Calculated properties

Ir substituting for In in chalcopyrite AgInSe2 in I-42d (1 in 10) was studied in HSE06 (remark: doubtful: the run may have ended in a false, metastable or unconverged electronic or spin state), where its theoretical widest gap near the Fermi level equals 0.998 eV. In the lab, undoped AgInSe2 (chalcopyrite, I-42d) shows a band gap of 1.24 eV (300 K).